DFT results

Within ωB97M-V/SMD//B3LYP-D4, the aqueous cleavage of the Ge-O bond of GeCl3-OGeH3 (a cluster model of GeO2) by acid hydrolysis with H3O⁺ (3 further explicit waters, etchant at 1 mol/L, associative path) (remark: this method missed its lab check) is found to have a Gibbs energy of the reactant complex relative to the separated reactants (25 °C) of 39.2 kJ/mol, a Gibbs energy of the first transition state relative to the separated reactants (Ge-O forms, 25 °C) of 60.3 kJ/mol, a Gibbs energy of the first intermediate relative to the separated reactants (adduct, 25 °C) of 59.1 kJ/mol, a Gibbs energy of the second intermediate relative to the separated reactants (adduct, 25 °C) of 65.1 kJ/mol, a Gibbs energy of the third intermediate relative to the separated reactants (adduct, 25 °C) of 49.9 kJ/mol and a Gibbs energy of the fourth transition state relative to the separated reactants (Ge-O breaks, 25 °C) of 66.8 kJ/mol.

the oxidation of the Ge–Ge bond in the Ge model cluster Ge(GeH3)(OH)2-GeH3 by aqueous Cl2 (one-step oxidation, [etchant] = 1 M, 3 extra explicit H2O) was studied in LC-ωPBE-D3(BJ)/SMD//B3LYP-D4 (remark: this method missed its lab check), where its Gibbs energy of the reactant complex relative to the separated reactants (25 °C) equals 16.8 kJ/mol, its Gibbs energy of the transition state relative to the separated reactants (2 Ge-Cl bonds form, Ge-Ge breaks and Cl-Cl breaks, 25 °C) equals 100.7 kJ/mol and its Gibbs energy of the product complex relative to the separated reactants (25 °C) equals -299.8 kJ/mol.

Within ωB97M-V/C-PCM//B3LYP-D4, the aqueous cleavage of the Si-Si bond of SiH-Si across the dimer of a nine-atom cage cut from Si(100) and capped with H (a cluster model of silicon) by HF (3 more waters included explicitly, 1 mol dm⁻³ etchant, proceeds directly with no adduct) (remark: this method missed its lab check) is found to have a Gibbs energy of the reactant complex relative to the separated reactants (25 °C) of 36.1 kJ/mol, a Gibbs energy of the intermediate relative to the separated reactants (with the bond broken and a new group on the center, 25 °C) of 96.6 kJ/mol and a Gibbs energy of the product complex relative to the separated reactants (25 °C) of -41.6 kJ/mol.

the Ge–H oxidation reaction of GeH(GeH3)2-H (a model cluster for germanium) with the HO2⁻ ion in aqueous solution (one-step oxidation, [etchant] = 1 M, 6 extra explicit H2O) was studied in LC-ωPBE-D3(BJ)/SMD//B3LYP-D4 (remark: this method missed its lab check), where its Gibbs energy of the reactant complex relative to the separated reactants (25 °C) equals 18.5 kJ/mol, its Gibbs energy of the transition state relative to the separated reactants (Ge-O forms, H-O forms, Ge-H breaks and O-O breaks, 25 °C) equals 155.3 kJ/mol and its Gibbs energy of the product complex relative to the separated reactants (25 °C) equals -333.1 kJ/mol.